{"formula": "GaPtZr", "sg": "P-62c", "xc": "r²SCAN", "atomic volume [A^3/atom]": 17.6}
{"formula": "PtSe2(0001)/Nb2O5(100) interface, lattice match 2", "xc": "r2SCAN+rVV10", "shortest film–substrate distance [Å]": 2.93, "interface dipole potential step ΔV [eV]": -0.221}